Computed values

With DFT-r2SCAN, we obtain for Sr2Al3 (space group Fdd2) a resistivity at 300 K of 143 μΩ cm. With MACE-MPA-0 (machine-learned potential), we obtain for Ga2SSe2 (space group I41md) a formation energy of -0.6 eV/atom. Calculations on Cr2IrAu5 (space group I4/mmm) with DFT (LDA) (remark: doubtful: it includes the strain energy of another functional's geometry) yield a formation energy of 0.2 eV/atom. Calculations on ordered Ba0.25Sr0.75InN (space group I4mm) with AM05 (remark: doubtful: it includes the strain energy of another functional's geometry) yield an energy of mixing from SrInN and BaInN in the P4/nmm structure of 13.51 meV/atom. With PET-OMat-S (machine-learned potential), we obtain for Ta2NbPt3Al6 (space group Cmmm) a bulk modulus of 161 GPa. Calculations on Cu2Ga2GeO6 (space group C2/m) (at 9 GPa) with DFT-HSE06 yield a lattice constant a of 4.985 Å, a lattice constant b of 8.656 Å, a lattice constant c of 5.800 Å, a density of 5.937 g/cm³, a mean distance to the nearest neighbour of 1.851 Å and a mean distance from the Cu site to its 2 nearest neighbours of 1.827 Å. Calculations on Sr2GeO4 (space group Ama2) (-3% biaxial strain in the (010) plane, other dimensions held) with DFT-r2SCAN yield a static dielectric constant of 10. With DFT-r2SCAN, we obtain for ordered In0.25Ga0.5Al0.25As (space group Pmm2) a density of 4.998 g/cm³, a mean distance to the nearest neighbour of 2.483 Å, a lattice constant a of 4.079 Å, a lattice constant b of 4.083 Å, a lattice constant c of 11.59 Å and a mean distance from the As site to its 4 nearest neighbours of 2.504 Å.